Formula & Space group & Case & Theory & Remark & Result \\
\hline
polar orthorhombic HfO2 & Pca21 & (La_Hf–N_O) defect complex, in its lowest form at each charge & HSE06 & the supercell may bias an open shell's anisotropy; its two charges lie on unlike sites or axes; not checked against measurements & (+1/0) charge transition level above the VBM at -1.5% hydrostatic volume change 1.890 eV; (+1/0) charge transition level above the VBM at +1.5% hydrostatic volume change 1.952 eV; defect level E(+1/0) − E_v, (001) biaxial strain of +2% 2.041 eV; thermodynamic transition level ε(+1/0) relative to the valence band maximum, uniaxial stress along [100] giving -1% strain 1.898 eV; thermodynamic transition level ε(+1/0) relative to the valence band maximum, uniaxial stress along [100] giving +1% strain 1.940 eV \\
monoclinic ZrO2 & P21/c & (Si_Zr–Si_Zr) defect complex, charge +1, C1 symmetry, local vibrational mode: the highest of 3, mainly a stretch of O-Si & r2SCAN & its lab check passed, but had no case like this & harmonic isotope shift for ²⁸Si → ³⁰Si at both Si atoms of the defect -10.0 cm^-1; harmonic isotopic shift on replacing ¹⁶O with ¹⁸O at a site 1.64 Å from the defect's Si -20.5 cm^-1 \\
GaAs & F-43m & manganese on a gallium site at an antiphase domain boundary lying on (110), after sliding sideways from the ideal structure, charge -1 & r2SCAN (VASP) & - & Bader charge on Mn at the site closest to the fault plane 0.8 e; minimum Mn–As separation for the site nearest the fault plane 2.467 Å; off-center displacement of Mn at the site closest to the fault plane 0.17 Å; Bader charge of Mn far from the fault 0.9 e; minimum Mn–As distance far from the fault plane 2.483 Å; Mn off-site displacement (far from the fault plane) 0.01 Å \\
C on O's site near the interface of amorphous SiO2 on amorphous InGaZnO4 (model 2) & - & 1.9 Å into the amorphous InGaZnO4 from interface 1 & r2SCAN & one site in one model; shallow levels aren't counted; includes a wider rearrangement of the stack & most stable charge state over the full E_F range of the a-InGaZnO4 bandgap 6 e \\
oxidative attack of HO2⁻ on the Si–Si bond of the Si(OH)3–SiH2SiH3 cluster model of Si in water & - & 3 further explicit waters, etchant at 1 mol/L, multistep oxidation & ωB97M-V/SMD//B3LYP-D4 & this method missed its lab check & ΔG‡ component at 25 °C from the electronic energy in vacuum 25.4 kJ/mol; continuum solvation contribution to ΔG‡ at 25 °C 13.5 kJ/mol; ΔZPE term of the free-energy barrier ΔG‡ at 25 °C -2.2 kJ/mol; thermal enthalpy term ΔH‡_therm of the Gibbs energy of activation at 25 °C -1.8 kJ/mol; entropic contribution (−TΔS‡) to the Gibbs free energy of activation at 25 °C 4.3 kJ/mol \\
fluorinated β-Ga2O3(010), θ(F) = 11.6 nm⁻² & - & reaction Ga(dmae)3* → Ga vacancy + Ga(dmae)3(g) (dmae = 2-dimethylaminoethoxide) at a top Ga atom (originally bonded to 3 F and 2 O), 1.37 nm² cell & rev-vdW-DF2//r2SCAN+rVV10 & not checked against measurements; a state may be metastable; crowded by its periodic images; the surface is metastable, as it has a lower form & E_des(etch product) 5.56 eV \\
S-substituted 3C-SiC (F-43m) at a doping level of 1.5×10²¹ atoms/cm³ (3.12% of C lattice positions) & - & periodic array of neutral dopants, at the undoped r2SCAN lattice, no spin-orbit coupling & LAK on r2SCAN geometries & the same calculation in HSE06 missed its lab check & calculated doped-minus-undoped band gap difference using the host-like band edges -0.147 eV \\
a-InGaZnO4 (cooling rate 3 K/ps) & - & In atom (neighbours O at 2.06, 2.08, 2.14, 2.22 and 2.34 Å; nearest metal Ga at 3.03 Å; 4.93 Å from the defect) at an O vacancy holding one H (charge 0; as H on metal; the missing O was bonded to 2 In and 1 Zn; nearest metals In at 1.9 Å, In at 2.1 Å, Zn at 2.1 Å, Ga at 3.3 Å and Zn at 3.4 Å) & r2SCAN & a learned potential made the glass; it may ionize in a larger cell; this form is never the stable one in HSE06 & local s spin magnetization inside the PAW sphere 0.006 electrons; p-orbital spin population in the atom's PAW sphere 0.001 electrons; n_d↑ − n_d↓ in the atom's PAW sphere 0.000 electrons \\
Ru/o-HfO2/Ru stack in short circuit ((111)-oriented Pca2_1 film, (0001)-oriented metal) & - & 6 cation planes thick, hcp Ru strained to fit the film, abrupt single-domain model, polarization counted from cubic fluorite, with 1/2 O removed and 1/2 F added for each outermost cation at its top interface & RPBE on r2SCAN+rVV10 geometries & not checked against measurements; such voltages were far off in lab checks, mostly with the wrong sign & built-in bias from the top-minus-bottom electron barrier difference at zero electric displacement -0.15 V \\
Ta2O5 in non-crystalline form & - & reaction Ta-O + H2S → Ta-SH + H-O of one molecule with one Ta-O bond, at one 2.01 Å bond picked for a low transition state, with the attacked Ta bonded to 5 O, and the leaving O to 3 Ta at angles of 100° and 141° to the bond & PBE0-D3(BJ) on r2SCAN+rVV10 geometries & a learned potential made the glass; the attacked bond doesn't fully break; the product is barely a minimum & calculated transition-state band gap at Γ 4.45 eV; calculated product-state energy gap of the cell at the Gamma point 4.29 eV \\
3C-SiC & F-43m & Be_Si defect, net spin 2 μB at charge 0 and 1 μB at charge -1 & HSE06 + one-dimensional multiphonon theory & the spin is unsure; the carrier changes its orbital on the way; from an extrapolated curve; near or past the s-wave limit, so it only shows fast capture; such values missed their lab check badly, and real capture can be far faster & σ_p (direct multiphonon, 300 K, q = -1) 3.4e-13 cm²; σ_p (direct multiphonon, 150 K, q = -1) 6.8e-13 cm²; σ_p (direct multiphonon, 450 K, q = -1) 2.3e-13 cm²; direct multiphonon hole capture coefficient at room temperature for the defect in charge state -1 3e-06 cm³/s; E_a(σ_p) near 300 K, q = -1 before capture -0.03 eV \\
α-cristobalite SiO2(101) with 4.9 single silanols per nm² & - & C atom (in C3MnO3; bonded to O and Mn; one of 3 alike) of the adsorbed product of the step O-H* + Mn(MeCp)(CO)3 → O-Mn(CO)3* + MeCpH, coverage 0.61 per nm² & r2SCAN ΔSCF on r2SCAN+rVV10 geometries & its lab check passed, but had no case like this; the product may have lower forms; less sure, as electrons probably drifted into a level that the hole pulls down & C 1s binding energy (referenced to the vacuum level of the adsorbate-free surface, calibrated to one measured line) 292.80 eV \\
coplanar Se_S–V_S defect pair in 2D 2H-MoS2 (free-standing monolayer) & - & - & HSE06 & not checked against measurements & neutral formation energy referenced to solid Se and α-S 3.21 eV \\
Ir & Fm-3m & randomly placed Ti atoms on Ir sites, 5.8 per 100 lattice sites & LDA on PBEsol geometries & - & electronic density of states at the Fermi energy, N(E_F) 0.86 states/(eV atom) \\
TiSi2 & Cmcm & vacancy-mediated Co diffusion, on Si's site, paired with a vacancy of Si, axes a < c < b & RPBE on r2SCAN geometries & not checked against measurements; activation energies built on it missed their lab check & in-plane migration barrier, (010) plane 1.14 eV; upper bound on the 3D migration barrier 2.27 eV; E_saddle,max (solute hops) − E_min (solute–vacancy pair) 1.14 eV \\
amorphous oxide of In and Ga in the atomic ratio 2:1 & - & O atom (bonded to 2 In and 1 Ga at 1.97 to 2.14 Å), defect-free, quenched sample 3 & HSE06 on r2SCAN geometries & such values missed their lab check; a learned potential made the glass & C_Q(¹⁷O) 4.34 MHz \\